DFT results

hydroxylated (101) face of α-cristobalite SiO2 with 4.9 OH nm⁻² present as single silanols, band of the bend of OH bonded to Si (mixed with the Si-O stretch of OH bonded to Si; motion of the slab's own bonds; 3 modes per cell) at the reacting site after the step O-SiMe3* + HfCl4 → O-HfCl3* + SiMe3Cl (earlier: SiMe3(NMe2) binds at O-H and loses NMe2 as HNMe2), cell area 1.6 nm²
functional: rev-vdW-DF2
remark: not checked against measurements; the product may have lower forms; less sure, as it couples to atoms that were held
per-cell infrared absorption intensity for light polarized normal to the surface: 150 km/mol